## Ca/Ta co-doped zinc-blende AlN (25% Ca and 12.5% Ta, as fractions of cation sites), cell and ions relaxed to zero stress, single Al₃₀Ca₁₂Ta₆N₄₈ SQS cell
r2SCAN meta-GGA results
remark: not checked against measurements
energy referenced to the wurtzite polymorph: 53.0 meV per formula unit

## N vacancy near the interface of a SiO₂ layer on the polar faces of GaN, in GaN, 5.9 Å from interface 2 (GaN (0001̄), N face, against SiO₂), 4 Ga neighbours
TASK results
remark: one site in one model; not converged with the cell's size; an unsure charge correction; the same calculation in HSE06 missed its lab check
effective correlation energy U for defect charge q = +2: -0.44 eV

## 3C-SiC, substitutional tungsten impurity at the carbon site, q = +2, with off-site relaxation of the tungsten atom
r2SCAN meta-GGA results
d(W–Si) for the 3 closest Si neighboring W or its starting site: 2.27 angstrom
W–Si bond-stretching force constant k (3 closest Si among the neighbours of W and of its original site): 19.3 eV/Å²
d(W–C) for the 3 closest C neighboring W or its starting site: 2.36 angstrom
W–C bond-stretching force constant k (3 closest C among the neighbours of W and of its original site): 5.1 eV/Å²
W–Si distance (4th nearest Si among the neighbors of W and of its original site): 2.68 angstrom
W–Si stretching force constant for the 4th nearest Si among the neighbors of W and of its initial site: 4.4 eV/Å²

## HfO₂, polar orthorhombic phase (Pca21), epitaxially strained to the (011) plane of the polar phase at -1% biaxial strain, in its own lowest-energy orientation
DFT (PBEsol) results
remark: not checked against measurements
ΔE relative to the polar Pca2_1 film: 0.0 meV per formula unit

## monoclinic ZrHfO₄ (space group Pc, No. 7), substitutional yttrium impurity at the zirconium site, defect with net charge -1 in the polar orthorhombic polymorph, (001) planes occupied alternately by hafnium and zirconium
r2SCAN meta-GGA results
atoms-in-molecules (AIM) charge of one oxygen atom 3.5 Å from the defect's center: -1.33 e
atoms-in-molecules (AIM) charge of one zirconium atom 3.5 Å from the defect's center: 2.67 e
atoms-in-molecules (AIM) charge of one oxygen atom 3.6 Å from the defect's center: -1.32 e
atoms-in-molecules (AIM) charge of one hafnium atom 3.7 Å from the defect's center: 2.64 e

## monoclinic Ga₂O₃, iron interstitial
r2SCAN with HSE06 band edges results
remark: a lower state may be missing; an unsure finite-size correction
ZPL energy for hole capture by the +2 charge state: 2.24 eV
reorganization energy for hole capture by the q = +2 defect: 1.18 eV
FWHM at 300 K of the luminescence from hole capture by a centre of charge +2: 0.67 eV

## the gas-phase dissociative electron attachment e⁻ + MoO2Et → Mo(O)Et⁻ + O
B2GP-PLYP-D3(BJ)//ωB97X-D3(BJ) results
remark: not checked against measurements; a ground state's spin is unsure; spin-contaminated
thermochemical threshold Eth(0 K): 6.11 eV

## hydroxylated α-Al2O3(0001), with 15.3 bridging OH per nm², band of the bend of OH bonded to two Al (the 2nd highest in wavenumber of 3 such; one mode per cell) at the reacting site before the step O-H* + MoOCl4 → O-MoOCl3* + HCl, 1.4 nm² cell
rev-vdW-DF2 results
remark: not checked against measurements; less sure, as it couples to atoms that were held
per-cell infrared absorption intensity for light polarized normal to the surface: 0.0 km/mol

## diffusion of the Al self-interstitial along the coincidence interface of Al3Sc(111) with N-terminated TiN(111), 1:4 lattice match, 0° rotation, strains of -3.4% and -3.4% in TiN
DFT (PBEsol) results
remark: the same calculation in r2SCAN missed its lab check; an idealized interface
energy change on moving the defect from bulk Al₃Sc to the boundary (negative if energetically favourable): -0.59 eV

## amorphous In-Ga-Zn-O (In:Ga:Zn = 10:1:1), O atom (neighbours Ga at 1.90 Å (which has 4 O), In at 2.10 Å (5 O), In at 2.22 Å (5 O), In at 2.32 Å (6 O); 2.71 Å from the defect) at an O vacancy holding one H (charge +1; as H on metal; the missing O was bonded to 3 In; nearest metals In at 2.1 Å, In at 2.3 Å, In at 2.4 Å, In at 2.9 Å and Zn at 3.2 Å)
LAK ΔSCF on r2SCAN geometries results
remark: not checked against measurements; a learned potential made the glass; without the cell's charged background, about 0.2 eV higher per unit of positive charge
ΔBE(O 1s) relative to the O mean in the defect-free film: 0.88 eV

## gas-phase dissociative ionization e⁻ + AlMe2(nBu) → AlMe(nBu) + CH3⁺ + 2 e⁻
PBE0-D3(BJ)//ωB97X-D3(BJ) results
remark: not checked against measurements
thermochemical threshold Eth(0 K): 13.38 eV

## gaseous Rh(C2H4)2, name: bis(ethylene)rhodium
ωB97M-V without VV10//ωB97X-D3(BJ) results
remark: not checked against measurements
isotropic static electronic polarizability: 13.2 Å^3

## SiCl(ads) on δ-Ni₂Si(100), Ni termination, axes chosen so that b < a < c, surface cell area 1.05 nm²
rev-vdW-DF2 results
remark: lies above a mixture of thinner and denser layers in rev-vdW-DF2
work function Φ at 2.9 nm⁻²: 5.47 eV
average Bader charge per adsorbate at a coverage of 2.9 nm⁻²: 0.22 e
work function Φ at 3.8 nm⁻²: 5.46 eV
average Bader charge per adsorbate at a coverage of 3.8 nm⁻²: 0.27 e

## isolated V⁰–Cs⁰ atom pair, screened-to-unscreened ratio of the internuclear potential, for the lowest state found
scalar-relativistic r2SCAN results
remark: not checked against measurements; r2SCAN's free V atom has a configuration that isn't the lowest in CCSD(T)
V(r)/[Z₁Z₂e²/(4πε₀r)] at a separation of 2.8 Å: -6.37e-05

## amorphous In-Ga-Zn-O (In:Ga:Zn = 2:3:1), interstitial H (charge -1)
r2SCAN meta-GGA results
remark: not checked against measurements; a learned potential made the glass; without the cell's charged background, about 0.2 eV higher per unit of positive charge; with the core hole its sign may differ; some sites include a lasting rearrangement of the glass; most sites probably have a lower form
O 1s core-level shift ΔEB in the initial-state approximation, averaged over all O within 4 Å of the defect and referenced to those atoms without the defect (mean value for 8 sites): -0.15 eV
initial-state chemical shift of the O 1s binding energy (average for neighbouring O atoms up to 4 Å from the defect, relative to their own defect-free values, lower end of the range over 8 sites): -0.25 eV
ΔBE(O 1s) (initial state, with defect minus without for the same atoms, mean over O at r ≤ 4 Å from the defect, max over 8 sites): 0.05 eV

## Gd-doped monoclinic ZrO₂ (P21/c) with Gd on 6.25% of cation sites and charge-compensating vacancies on 1.56% of O sites, polar-phase (001) in-plane lattice, ε∥ = 0%, this phase in its lowest-energy epitaxial orientation, single quasirandom Zr₃₀Gd₂O₆₃ supercell
r2SCAN+rVV10 results
average Bader charge of Gd: 2.20 e
average Bader charge of Zr: 2.68 e
average Bader charge of O: -1.34 e

## a-InGaZnO₄ (cooling rate 270 K/ps), O atom (bonded to 2 In, 1 Ga and 1 Zn; 3.96 Å from the defect) at an O vacancy (charge +2; the missing O was bonded to 2 In and 1 Ga; nearest metals Ga at 2.1 Å, In at 2.4 Å, In at 2.8 Å, Ga at 3.5 Å and In at 3.8 Å)
HSE06 on r2SCAN geometries results
remark: such values missed their lab check; a learned potential made the glass; includes a lasting rearrangement of the glass
¹⁷O C_Q: 1.19 MHz

## single Ru adatom at a close-packed step of Mo(110)
transition-state theory on r2SCAN+rVV10 results
remark: this method missed its lab check on barriers; the slab's magnetism may be an artefact; the prefactor is assumed, and may be tenfold off
frequency per pathway of exchange descent at the step edge at 25 °C: 4.6e-05 s⁻¹
frequency per pathway of exchange descent at the step edge at 100 °C: 0.10 s⁻¹
frequency per pathway of exchange descent at the step edge at 250 °C: 660 s⁻¹
frequency per pathway of exchange descent at the step edge at 400 °C: 86000 s⁻¹

## interstitial hydrogen in amorphous indium gallium zinc oxide (In:Ga:Zn = 2:1:2), N = 161 atoms, sample 6
HSE06 + transition-state theory with r2SCAN prefactors results
remark: a learned potential made the glass; the activation energy is too high, to judge by measurements
common logarithm of the defect's diffusion coefficient in cm² s⁻¹, charge state +1, 100 °C: -19.5
common logarithm of the defect's diffusion coefficient in cm² s⁻¹, charge state +1, 200 °C: -15.7
common logarithm of the defect's diffusion coefficient in cm² s⁻¹, charge state +1, 300 °C: -13.2
common logarithm of the defect's diffusion coefficient in cm² s⁻¹, charge state +1, 400 °C: -11.5

## CFClBrI⁻(g) → CFClI⁻(g) + Br(g)
ωB97M-V//ωB97X-D3(BJ) results
remark: not checked against measurements
0 K dissociation energy: 1.76 eV

## otherwise bare Si(001)-(2×1), reaction SiCl2* → SiCl* + Cl* (decomposition of an adsorbed fragment; the group's Cl moves to a surface Si atom that is two bonds from its site) bridging the two atoms of one dimer (Si and Si), 2.36 nm² surface cell
r2SCAN+rVV10 results
TS distance between the Cl and Si atoms that become bonded: 2.25 angstrom
R(Si-Cl) in the transition-state geometry, bond broken: 2.57 angstrom
lower bound on the imaginary frequency of the transition state: 94 cm^-1

## gaseous PbMe, name: methyllead
binary-encounter-Bethe (BEB) theory on Hartree-Fock orbitals with an ωB97M-V threshold results
remark: not checked against measurements; too low, as an outer core shell is left out
total electron-impact ionization cross section at 50 eV: 8.27 Å²
total electron-impact ionization cross section at 70 eV: 8.04 Å²
total electron-impact ionization cross section at 100 eV: 7.30 Å²
total electron-impact ionization cross section at 200 eV: 5.28 Å²
total electron-impact ionization cross section at 500 eV: 2.89 Å²
total electron-impact ionization cross section at 1000 eV: 1.71 Å²

## beta-Nb₃Br₈
RPBE//rev-vdW-DF2 results
remark: not checked against measurements; open d shells are described poorly without a U
heat of formation (from solid Nb and Br₂ gas): -0.9 eV atom⁻¹

## amorphous In-Ga-Zn-O (In:Ga:Zn = 1:1:2), 18 In atoms, defect-free quenched configuration #1
r2SCAN meta-GGA results
remark: such values missed their lab check, which had only other elements; a learned potential made the glass
average magnitude of the ¹¹⁵In quadrupole coupling constant C_Q over all In atoms: 201 MHz
magnitude of the ¹¹⁵In quadrupole coupling constant C_Q averaged over the 5 atoms with 5 O nearest neighbors: 206 MHz
magnitude of the ¹¹⁵In quadrupole coupling constant C_Q averaged over the 11 atoms with 6 O nearest neighbors: 180 MHz